Computed values

According to r²SCAN+rVV10, MeOH adsorbed on bare Si(111), with adatoms and rest atoms (2×2) (molecular adsorption, coverage 0.65 nm⁻²) has a Bader charge on the adsorbate (net, positive for electron loss) of -0.01 e and a ΔE_vac on adsorption of -1.03 eV.